majindeite (Mg2Mo3O8)
functional: r²SCAN+U
share of the heat-carrying phonons' scattering that is by four-phonon collisions at 300 K by the Boltzmann equation in r2SCAN+U: 2.0 %

BaF6Ni2 [Pnma], temperature: 300, grain: 20
functional: r²SCAN+U
share of the heat-carrying phonons' scattering that is by four-phonon collisions at 300 K by the Boltzmann equation in r2SCAN+U: 6.7 %
free path beyond which half of the heat is carried at 300 K by the Boltzmann equation in r2SCAN+U: 30.0 nm